Formula; Symmetry; Functional; Result
titanium nitride (Ti22N29); C2/m; DFT (r2SCAN); "crystal density 4.50 g/cm^3; E_hull (compound itself excluded from the hull) 58 meV/atom; cohesive energy of the solid 6.40 eV atom⁻¹; total DOS at the Fermi energy 0.09 per eV per atom"
La2SnO2Cl; P4/nmm; r2SCAN+rVV10; "crystal density 6.04 g/cm^3; E_hull (compound itself excluded from the hull) 0 meV/atom; cohesive energy of the solid 6.15 eV atom⁻¹; total DOS at the Fermi energy 0.10 per eV per atom"
AsGaTeZn; P-3m1; r2SCAN+rVV10; "crystal density 5.45 g/cm^3; E_hull (compound itself excluded from the hull) 241 meV/atom; cohesive energy of the solid 2.82 eV atom⁻¹; total DOS at the Fermi energy 0.45 per eV per atom"
AsBe2Br; Pna2_1; r2SCAN+rVV10; "crystal density 3.87 g/cm^3; E_hull (compound itself excluded from the hull) 124 meV/atom; cohesive energy of the solid 3.50 eV atom⁻¹"
GaGe2Si15Te2; Cmc2_1; r2SCAN+D4; "crystal density 3.33 g/cm^3; E_hull (compound itself excluded from the hull) 27 meV/atom"
Al4F24InLiNa2Rb8; P4/mmm; DFT (r2SCAN); "crystal density 3.96 g/cm^3; cohesive energy of the solid 4.55 eV atom⁻¹"
B8Hf3O20Sn; P1; DFT (r2SCAN); "crystal density 6.48 g/cm^3; E_hull (compound itself excluded from the hull) 19 meV/atom; cohesive energy of the solid 6.86 eV atom⁻¹"
cesium potassium silicide (CsKSi2); R3; DFT (r2SCAN); "crystal density 2.66 g/cm^3; E_hull (compound itself excluded from the hull) 15 meV/atom; cohesive energy of the solid 2.86 eV atom⁻¹"
Ir8NaRbSi8Sr3; I4mm; r2SCAN+rVV10; "crystal density 8.81 g/cm^3; cohesive energy of the solid 5.90 eV atom⁻¹; total DOS at the Fermi energy 0.296 per eV per atom"
platinum zinc silicide (PtZnSi); F-43m; DFT (r2SCAN); "crystal density 9.80 g/cm^3; E_hull (compound itself excluded from the hull) 59 meV/atom; cohesive energy of the solid 4.40 eV atom⁻¹; total DOS at the Fermi energy 0.37 per eV per atom"
La5Sb4Te3; I4/mmm; r2SCAN+rVV10; "crystal density 6.53 g/cm^3; E_hull (compound itself excluded from the hull) 166 meV/atom; cohesive energy of the solid 4.75 eV atom⁻¹; total DOS at the Fermi energy 0.58 per eV per atom"
molybdenum iron arsenide (MoFeAs2); Pnma; DFT (r2SCAN); "crystal density 8.14 g/cm^3; cohesive energy of the solid 4.19 eV atom⁻¹; total DOS at the Fermi energy 0.317 per eV per atom"